DFT results

Sc₂SbTe in P6₃/mmc, No. 194 by r2SCAN+rVV10 → unscreened plasma energy of free electrons 3.22 eV, least unscreened plasma energy over polarisations 2.15 eV, lowest plasmon 16.13 eV, sunlight absorbed by an opaque piece 60 %, daylight through a 10 nm film 43 %, width of hyperbolic range 0.23 eV
Fe₂PtGe in P4/mmm, No. 123 by DFT-r2SCAN → unscreened plasma energy of free electrons 5.79 eV, least unscreened plasma energy over polarisations 4.72 eV, lowest plasmon 17.96 eV, plasmonic quality −ε1/ε2 at 633 nm 0.19, sunlight absorbed by an opaque piece 40 %, daylight through a 10 nm film 31 %
Y₆GaS₄ in Cmcm, No. 63 by DFT-r2SCAN → unscreened plasma energy of free electrons 2.42 eV, least unscreened plasma energy over polarisations 1.88 eV, lowest plasmon 14.90 eV, plasmonic quality −ε1/ε2 at 633 nm 0.45, sunlight absorbed by an opaque piece 45 %, daylight through a 10 nm film 44 %
Sc₃RuZn₈ in P3m1, No. 156 by DFT-r2SCAN → unscreened plasma energy of free electrons 2.30 eV, least unscreened plasma energy over polarisations 1.87 eV, lowest plasmon 13.88 eV, sunlight absorbed by an opaque piece 43 %, daylight through a 10 nm film 25 %, width of hyperbolic range 0.00 eV
La₅AlSe₄ in I4/m, No. 87 by r2SCAN+rVV10 → unscreened plasma energy of free electrons 2.97 eV, least unscreened plasma energy over polarisations 2.73 eV, lowest plasmon 11.51 eV, sunlight absorbed by an opaque piece 57 %, daylight through a 10 nm film 53 %, width of hyperbolic range 0.00 eV
Zn6P5 in R-3c by DFT-r2SCAN → unscreened plasma energy of free electrons 2.68 eV, least unscreened plasma energy over polarisations 2.08 eV, lowest plasmon 16.50 eV, sunlight absorbed by an opaque piece 63 %, daylight through a 10 nm film 51 %, width of hyperbolic range 0.05 eV
Sc₄Ni₂RuIn in R3̄m, No. 166 by DFT-r2SCAN → unscreened plasma energy of free electrons 3.73 eV, least unscreened plasma energy over polarisations 3.56 eV, lowest plasmon 13.15 eV, sunlight absorbed by an opaque piece 45 %, daylight through a 10 nm film 31 %, width of hyperbolic range 0.00 eV
ZrPdAl in Cmcm, No. 63 by DFT-r2SCAN → unscreened plasma energy of free electrons 4.49 eV, least unscreened plasma energy over polarisations 3.95 eV, lowest plasmon 15.19 eV, plasmonic quality −ε1/ε2 at 633 nm 0.19, sunlight absorbed by an opaque piece 42 %, daylight through a 10 nm film 29 %
Y2Au4ZnGa3 in P-4m2 by DFT-r2SCAN → unscreened plasma energy of free electrons 5.24 eV, least unscreened plasma energy over polarisations 4.26 eV, lowest plasmon 11.77 eV, plasmonic quality −ε1/ε2 at 633 nm 0.83, sunlight absorbed by an opaque piece 35 %, daylight through a 10 nm film 39 %
Tm₂ReB₆ in Pbam, No. 55 by DFT-r2SCAN → unscreened plasma energy of free electrons 2.40 eV, least unscreened plasma energy over polarisations 1.35 eV, lowest plasmon 19.79 eV, sunlight absorbed by an opaque piece 56 %, daylight through a 10 nm film 32 %, width of hyperbolic range 0.00 eV
La₄Sb₃Te in I4/mmm, No. 139 by r2SCAN+rVV10 → unscreened plasma energy of free electrons 3.01 eV, least unscreened plasma energy over polarisations 2.91 eV, lowest plasmon 0.89 eV, width of clear window above plasmon 0.28 eV, sunlight absorbed by an opaque piece 64 %, daylight through a 10 nm film 40 %
Pt₅Ge in C2/m, No. 12 by DFT-r2SCAN → unscreened plasma energy of free electrons 4.13 eV, least unscreened plasma energy over polarisations 3.82 eV, plasmonic quality −ε1/ε2 at 633 nm 0.39, sunlight absorbed by an opaque piece 33 %, daylight through a 10 nm film 19 %, mean interband ε2 from 800 to 2500 nm 62
HfTaCr₄ in F4̄3m, No. 216 by DFT-r2SCAN → unscreened plasma energy of free electrons 4.48 eV, lowest plasmon 10.20 eV, sunlight absorbed by an opaque piece 38 %, daylight through a 10 nm film 9 %, mean interband ε2 from 800 to 2500 nm 28
Ca₂NiC₂ in C2/c, No. 15 by DFT-r2SCAN → unscreened plasma energy of free electrons 3.03 eV, least unscreened plasma energy over polarisations 1.66 eV, lowest plasmon 10.02 eV, sunlight absorbed by an opaque piece 60 %, daylight through a 10 nm film 53 %, width of hyperbolic range 0.19 eV
Mg₃Rh₄Sn₄ in Immm, No. 71 by DFT-r2SCAN → unscreened plasma energy of free electrons 3.60 eV, least unscreened plasma energy over polarisations 3.21 eV, lowest plasmon 15.68 eV, plasmonic quality −ε1/ε2 at 633 nm 0.05, sunlight absorbed by an opaque piece 42 %, daylight through a 10 nm film 28 %
SrIrAl3 in Imma by DFT-r2SCAN → unscreened plasma energy of free electrons 1.96 eV, least unscreened plasma energy over polarisations 1.72 eV, lowest plasmon 13.49 eV, sunlight absorbed by an opaque piece 54 %, daylight through a 10 nm film 26 %, width of hyperbolic range 0.00 eV